Computed values

crystal & case & method & result \\
\hline
one Cl2 molecule on free-standing pristine hexagonal bilayer SiO2 & at the transition state for passing through & r2SCAN+rVV10 & pore expansion ⟨Δr$_{∥}$⟩ (mean in-plane displacement of the nearest atoms, positive away from the guest) 0.06 Å; maximum displacement of the membrane atoms 0.14 Å; ΔE$_{def}$ of the membrane 0.35 eV; total spin magnetic moment 0.00 Bohr magnetons \\
one Cl2 molecule on free-standing graphene with a six-atom hole (one ring) whose 6 rim atoms are replaced by N & in its well within the opening & r2SCAN+rVV10 & pore expansion ⟨Δr$_{∥}$⟩ (mean in-plane displacement of the nearest atoms, positive away from the guest) 0.02 Å; maximum displacement of the membrane atoms 0.02 Å; total spin magnetic moment 0.00 Bohr magnetons \\